Calculated properties

Pb2SnZnTe4 in Pm by GGA-PBEsol (remark: doubtful) → CBM effective mass 0.21 m₀
TlIn4Br3I2 in C2/m by GGA-PBEsol → CBM effective mass 0.23 m₀
Li4OI2 in I4/mmm by r2SCAN+D3(BJ)-ATM → CBM effective mass 0.63 m₀
potassium azide (KN3) in R-3m by DFT-LDA → CBM effective mass 1.00 m₀
LiNaAlGaS4 in I-4 by r2SCAN meta-GGA → CBM effective mass 0.39 m₀
KCP in Cc by LAK → CBM effective mass 0.92 m₀
BaSeSO6 in R3 by optB86b-vdW → CBM effective mass 1.65 m₀
MgCd2HgS4 in Pm by rSCAN → CBM effective mass 0.18 m₀
Mg2Cd2S3Se in P3m1 by TASK → CBM effective mass 0.26 m₀
Cu2InAlTeSe3 in P1 by GGA-PBEsol (remark: doubtful: the gap is so narrow that the bands may be inverted) → CBM effective mass 0.05 m₀
CuAgV2O6 in R3 by r2SCAN meta-GGA → CBM effective mass 2.04 m₀
Mg2HfTiN4 in P2/m by mBJ → CBM effective mass 0.56 m₀